We ran r2SCAN+U+rVV10 on NiHPO4·3H2O [P1] and found that its magnetic moment per atom is 0.0 μ_B/atom.